Compound & Method & Remark & Result \\
\hline
Os on AlAs (110) & r2SCAN meta-GGA & - & interface energy 2.00 J m-2 \\
YSi on Ge (001) & r2SCAN meta-GGA & - & interface energy -0.06 J m-2 \\
I41/amd WB(001) on Pa-3 MgSe2(100) & r2SCAN+rVV10 & - & shortest distance across the interface 2.09 Å; interface dipole potential -0.36 eV \\
I4/mmm Pt2Si(112) on P6222 NbGe2(10-10) & r2SCAN+rVV10 & - & work of separation W_sep 2.83 J m-2; shortest distance across the interface 2.43 Å; ΔΦ (Pt2Si relative to NbGe2) 1.55 eV \\
ZrOs2 on GaN (0001) & r2SCAN with HSE06 band edges & this method failed its lab check & electron injection barrier 0.67 eV; hole injection barrier 2.48 eV \\
film of tetragonal AlInAs2 (001) [zincblende (100)] on tetragonal Ba3TiS5 (001) & r2SCAN+rVV10 & - & work of separation W_sep 0.86 J m-2; shortest distance across the interface 2.38 Å; interface dipole potential 1.08 eV \\
film of hexagonal PtSn (10-10) on cubic ZnS (100) & r2SCAN+rVV10 & - & shortest distance across the interface 2.55 Å; interface dipole potential 0.00 eV \\
film of RuAl (110) on TeO2 (101) & r2SCAN+rVV10 & - & interfacial distance 1.63 Å \\
film of hexagonal TaSi2 (10-11) on orthorhombic Ca2Si (001) & r2SCAN+rVV10 & this method failed a lab check: work of separation & work of separation W_sep 2.05 J m-2 \\
PdAs2 on c-BN(110) & r2SCAN meta-GGA & - & interface energy 3.90 J m-2 \\
K0.5Na0.5TaO3/SrTiO3 heterojunction (substrate: K0.5Na0.5TaO3(001)) & a dielectric-dependent hybrid + spin-orbit coupling & this method failed a lab check: barrier for electrons & barrier height for electrons going from K0.5Na0.5TaO3 to SrTiO3 -0.030 eV \\
KTa0.25Nb0.75O3/LaAl0.25Sc0.75O3 heterojunction (substrate: SrTiO3(001)) & a dielectric-dependent hybrid + spin-orbit coupling & - & barrier height for holes going from KTa0.25Nb0.75O3 to LaAl0.25Sc0.75O3 -0.122 eV; computed bandgap of KTa0.25Nb0.75O3 3.118 eV; computed bandgap of LaAl0.25Sc0.75O3 6.288 eV \\
film of Pd (001) on WB (110) & r2SCAN+rVV10 & - & interfacial distance 1.78 Å \\
film of hexagonal MoN (10-11) on orthorhombic BaSiN2 (010) & r2SCAN+rVV10 & - & shortest distance across the interface 2.41 Å; interface dipole potential 3.87 eV \\
NbRh3 on InGaP2(001) & r2SCAN with HSE06 band edges & this method failed its lab check & electron injection barrier 0.52 eV; hole injection barrier 1.22 eV \\
film of body-centered cubic Ta (110) on tetragonal PbClF (001) & r2SCAN+rVV10 & this method failed a lab check: work of separation & work of separation W_sep 1.04 J m-2 \\